First-principles data

When a surface O atom (bonded to 4 La; 3.4 Å below the adsorbate-free surface's top heavy atom) beside the adsorbed product of the step O-H* + MoO2Cl2 → O-MoO2Cl* + HCl on hydroxylated hexagonal La2O3(0001), with 10.0 OH per nm² (coverage 0.83 per nm²) is calculated with r2SCAN ΔSCF on r2SCAN+rVV10 geometries (remark: its lab check passed, but had no case like this; one of several forms of this termination; the surface is metastable, as it has a lower form; the product may have lower forms; a little less sure, as it converged slowly), the oxygen 1s ionisation energy referred to the adsorbate-free surface's vacuum level after calibration against a single measured line is 531.52 eV. We ran HSE06 ΔSCF on r2SCAN+rVV10 geometries on a surface O atom (bonded to 2 H and Hf; donating 2 H bonds to O; 1.3 Å below the adsorbate-free surface's top heavy atom) beside reacted tBuCOOH (split into C5H9O2 (on Hf) and H (on O)) on a-HfO2 (6.7 OH/nm²) (adsorbed at a surface density of 0.84 × 10¹⁴ per cm²) (remark: its lab check passed, but had no case like this; one small patch, and a learned potential made the glass; other products may be lower) and found that its oxygen 1s ionisation energy referred to the adsorbate-free surface's vacuum level after calibration against a single measured line is 538.34 eV and its ΔBE(O 1s) vs. the substrate peak is 3.99 eV. When an O atom (in Cl3H2HfO3Zr; bonded to Hf and Zr) of the adsorbed product of the step Zr-O-H* + HfCl4 → Zr-O-HfCl3* + HCl (earlier: ZrCl4 binds at O-H and loses Cl as HCl, then H2O replaces the grafted group's Cl with OH, releasing HCl (three times)) on α-cristobalite SiO2(101) slab with single (Q3) silanols at a coverage of 4.9 nm⁻² (adsorbed at a surface density of 0.61 × 10¹⁴ per cm²) is calculated with PBEsol ΔSCF on r2SCAN+rVV10 geometries (remark: its lab check passed, but had no case like this; the product may have lower forms), the oxygen 1s ionisation energy referred to the adsorbate-free surface's vacuum level after calibration against a single measured line is 536.52 eV and the ΔBE(O 1s) vs. the substrate peak is -1.42 eV. When a surface O atom (bonded to H and Al, and to Hf of the adsorbate; donating an H bond to Cl; 0.6 Å below the adsorbate-free surface's top heavy atom) beside intact adsorbed HfCp2Cl2 on a-Al2O3 (7.2 OH/nm²) (adsorbed at a surface density of 0.90 × 10¹⁴ per cm²) is calculated with PBEsol ΔSCF on r2SCAN+rVV10 geometries (remark: its lab check passed, but had no case like this; one small patch, and a learned potential made the glass; the surface is metastable, as it has a lower form), the oxygen 1s ionisation energy referred to the adsorbate-free surface's vacuum level after calibration against a single measured line is 536.73 eV and the ΔBE(O 1s) vs. the substrate peak is 0.69 eV. We ran LAK ΔSCF on r2SCAN geometries on an O atom (bonded to 2 Hf at 2.09 to 2.21 Å and 2 W at 2.17 to 2.23 Å; 1.8 Å into the monoclinic HfO2(010) from the electrode's outer plane) in a stack of monoclinic HfO2(010) between W(110) electrodes with 5.6 more O per nm² (remark: atoms' shifts narrowly missed their lab check; one small model of the interface; the oxide's binding energies are probably too high) and found that its O 1s BE (vs. E_F, calibrated to one measured line) is 530.86 eV. When a surface O atom (bonded to Ga, and to Si of the adsorbate; 0.4 Å below the adsorbate-free surface's top heavy atom; one of 2 alike) beside the adsorbed product of the step O-H* + O-Si(SiCl3)Cl2* → (O)2Si(SiCl3)Cl* + HCl (earlier: Si2Cl6 binds at O-H and loses Cl as HCl; SiCl3 = trichlorosilyl) on a-InGaZnO4 (6.9 OH/nm²) (adsorbed at a surface density of 0.86 × 10¹⁴ per cm²) is calculated with HSE06 ΔSCF on r2SCAN+rVV10 geometries (remark: its lab check passed, but had no case like this; one small patch, and a learned potential made the glass; the surface is metastable, as it has a lower form; the product may have lower forms), the oxygen 1s ionisation energy referred to the adsorbate-free surface's vacuum level after calibration against a single measured line is 536.00 eV and the ΔBE(O 1s) vs. the substrate peak is 1.47 eV. We ran r2SCAN ΔSCF on r2SCAN+rVV10 geometries on an O atom (bonded to C and P; one of 3 alike) of gaseous triethoxyphosphine (P(OEt)3) (molecule in isolation) and found that its O 1s CEBE (vs. vacuum, calibrated to one measured line) is 537.74 eV, its oxygen 1s core-electron binding energy shift (ΔCEBE) from O bonded to 2 H in gaseous H2O is -2.16 eV, its O 1s BE shift, initial-state part (reference: O bonded to 2 H in gas-phase H2O) is 0.07 eV and its screening contribution to the O 1s binding energy shift with respect to O bound to 2 H atoms in gaseous H2O is -2.23 eV. We ran PBEsol ΔSCF on r2SCAN+rVV10 geometries on an O atom (bonded to 2 Si of the surface) of reacted N2O (split into N2 (with no bond to the surface) and O (on Si)) on Si(100)-(2×1), with one F on each dimer atom (coverage 0.85 per nm²) (remark: other products may be lower) and found that its oxygen 1s ionisation energy referred to the adsorbate-free surface's vacuum level after calibration against a single measured line is 537.83 eV. We ran r2SCAN ΔSCF on r2SCAN+rVV10 geometries on an O atom (bonded to C, and to 2 Mo of the surface; one of 2 alike) of intact adsorbed tricarbonyl(2,3-dimethylbutadiene)ruthenium on clean Mo(110) (adsorbed at a surface density of 0.89 × 10¹⁴ per cm²) (remark: its lab check passed, but had no case like this; at best metastable, as a reacted form is lower) and found that its O 1s BE (vs. E_F, one-point calibration to experiment) is 531.32 eV. When an O atom (bonded to 3 Al at 1.76 to 1.84 Å; 5.3 Å into the amorphous Al2O3 from the electrode's outer plane) in a stack of amorphous Al2O3 layer between (110)-oriented tungsten electrodes with an additional 6.2 oxygen atoms per square nanometre is calculated with LAK ΔSCF on r2SCAN geometries (remark: atoms' shifts narrowly missed their lab check; one small model of the interface; the stack has a lower, rebuilt form; the oxide's binding energies are probably too high), the O 1s BE (vs. E_F, calibrated to one measured line) is 532.42 eV. We ran RPBE ΔSCF on r2SCAN+rVV10 geometries on an O atom (bonded to H and C, and to Ru of the surface; donating an H bond to O) of intact adsorbed iPrOH on Ru(0001)-(2×2) with 0.25 ML of O in hcp sites (adsorbed at a surface density of 0.99 × 10¹⁴ per cm²) and found that its O 1s BE (vs. E_F, one-point calibration to experiment) is 532.95 eV. When an O atom (bonded to 1 Ti at 1.97 Å and 3 Hf at 2.10 to 2.82 Å; 3.1 Å from the defect's centre; 2.1 Å into the monoclinic HfO2(010) from the electrode's outer plane) at an N vacancy (in the electrode's outer plane) in a stack of monoclinic HfO2(010) between TiN(001) electrodes with 3.7 more O per nm² is calculated with LAK ΔSCF on r2SCAN geometries (remark: atoms' shifts narrowly missed their lab check; one small model of the interface; the oxide's binding energies are probably too high), the O 1s BE (vs. E_F, calibrated to one measured line) is 530.52 eV. When a surface O atom (bonded to O and 3 Zr; 2.5 Å below the adsorbate-free surface's top heavy atom; O-O 1.48 Å, O-Zr 2.21 to 2.28 Å) beside reacted F2 (split into 2 × F (on Zr)) on pristine (-111) facet of m-ZrO2 (adsorbed at a surface density of 0.75 × 10¹⁴ per cm²) is calculated with r2SCAN ΔSCF on r2SCAN+rVV10 geometries (remark: its lab check passed, but had no case like this; other products may be lower; less sure, as electrons probably drifted into a level that the hole pulls down), the oxygen 1s ionisation energy referred to the adsorbate-free surface's vacuum level after calibration against a single measured line is 537.69 eV, the ΔBE(O 1s) vs. the substrate peak is 2.54 eV and the ΔBE_final(O 1s) vs. substrate peak is 0.15 eV. When an O atom (bonded to 2 Zr at 2.02 to 2.04 Å and 1 W at 2.17 Å; 2.7 Å from the defect's centre; 2.1 Å into the orthorhombic Hf0.5Zr0.5O2 from the electrode's outer plane that the polarization points towards) at Cl on O's site (1.5 Å into the orthorhombic Hf0.5Zr0.5O2 from the electrode's outer plane that the polarization points towards) in a stack of W(001)/o-Hf0.5Zr0.5O2/W(001) heterostructure with excess O at an areal density of 6.0 nm⁻² is calculated with r2SCAN ΔSCF (remark: atoms' shifts narrowly missed their lab check; one small model of the interface; the stack has a lower, rebuilt form; includes a wider rearrangement of the stack; the oxide's binding energies are probably too high), the O 1s BE (vs. E_F, calibrated to one measured line) is 530.39 eV. When an O atom (bonded to 2 H, and to Rh of the surface) of intact adsorbed H2O on clean Rh(111) (adsorbed at a surface density of 1.01 × 10¹⁴ per cm²) is calculated with r2SCAN ΔSCF on r2SCAN+rVV10 geometries, the O 1s BE (vs. E_F, one-point calibration to experiment) is 533.15 eV. We ran HSE06 ΔSCF on r2SCAN+rVV10 geometries on an O atom (in C3H7O2; bonded to H and C) of reacted EtCOOH (turned into C3H7O2 (with H from the slab, on Si)) on Si0.5Ge0.5(100)-(2×1), with one H on each dimer atom (coverage 0.82 per nm²) (remark: one random arrangement of the alloy; other products may be lower) and found that its oxygen 1s ionisation energy referred to the adsorbate-free surface's vacuum level after calibration against a single measured line is 537.57 eV. When an O atom (bonded to Mo, and to Al and Ru of the surface) of intact adsorbed MoO2Cl2 on bare RuAl(110) (coverage 1.00 per nm²) is calculated with RPBE ΔSCF on r2SCAN+rVV10 geometries (remark: its lab check passed, but had no case like this; partly dissociated, with a bond stretched by over 18%; at best metastable, as a reacted form is lower), the O 1s BE (vs. E_F, one-point calibration to experiment) is 530.18 eV. We ran PBEsol ΔSCF on r2SCAN+rVV10 geometries on a surface O atom (bonded to Ir, and to B of the adsorbate; 0.8 Å above the adsorbate-free surface's top heavy atom) beside intact adsorbed BCl3 on O-covered Ir(111) (0.25 ML, fcc sites, 2×2) (adsorbed at a surface density of 0.98 × 10¹⁴ per cm²) (remark: its lab check passed, but had no case like this; partly dissociated, with a bond stretched by over 18%; a bond of the surface opens) and found that its O 1s BE (vs. E_F, one-point calibration to experiment) is 529.76 eV. When an O atom (bonded to 3 Al at 1.73 to 1.95 Å; 3.4 Å into the amorphous Al2O3 from the electrode's outer plane) in a stack of amorphous Al2O3 layer between (110)-oriented molybdenum electrodes with an additional 6.2 oxygen atoms per square nanometre is calculated with LAK ΔSCF on r2SCAN geometries (remark: atoms' shifts narrowly missed their lab check; one small model of the interface; the stack has a lower, rebuilt form; the oxide's binding energies are probably too high), the O 1s BE (vs. E_F, calibrated to one measured line) is 531.53 eV. We ran PBEsol ΔSCF on r2SCAN+rVV10 geometries on an O atom (bonded to C, and to Ta of the surface; accepting an H bond from O) of intact adsorbed hexafluoroacetylacetone (enol) on clean, distorted cubic TaN(100) surface (adsorbed at a surface density of 0.65 × 10¹⁴ per cm²) (remark: its lab check passed, but had no case like this; the thin slab distorts; the surface is metastable, as it has a lower form; the slab is probably too thin, so it may be 0.4 eV off) and found that its O 1s BE (vs. E_F, one-point calibration to experiment) is 532.02 eV. We ran r2SCAN ΔSCF on r2SCAN+rVV10 geometries on an O atom (in CH3O2S; bonded to S, and to Co of the surface) of reacted MeSO3H (split into CH3O2S (on Co) and OH (on Co)) on clean Co(0001) (adsorbed at a surface density of 1.19 × 10¹⁴ per cm²) (remark: its lab check passed, but had no case like this; other products may be lower) and found that its O 1s BE (vs. E_F, one-point calibration to experiment) is 530.87 eV. When an O atom (bonded to H and C) of gaseous 2,2,2-trifluoroethanol (CF3CH2OH) (molecule in isolation) is calculated with r2SCAN ΔSCF on r2SCAN+rVV10 geometries, the O 1s CEBE (vs. vacuum, calibrated to one measured line) is 539.88 eV, the oxygen 1s core-electron binding energy shift (ΔCEBE) from O bonded to 2 H in gaseous H2O is -0.02 eV, the O 1s BE shift, initial-state part (reference: O bonded to 2 H in gas-phase H2O) is 0.80 eV and the screening contribution to the O 1s binding energy shift with respect to O bound to 2 H atoms in gaseous H2O is -0.82 eV. We ran PBEsol ΔSCF on r2SCAN geometries on an added O atom (bonded to 1 Ti at 1.76 Å and 1 Zr at 2.00 Å with an angle of 135°; 1.8 Å into the monoclinic ZrO2(010) from the electrode's outer plane) at interstitial O (1.8 Å into the monoclinic ZrO2(010) from the electrode's outer plane) in a stack of m-phase ZrO2(010) film between TiN(001) contacts with 5.5 added oxygen atoms per square nanometer (remark: atoms' shifts narrowly missed their lab check; one small model of the interface; includes a wider rearrangement of the stack; the oxide's binding energies are probably too high) and found that its O 1s BE (vs. E_F, calibrated to one measured line) is 529.50 eV.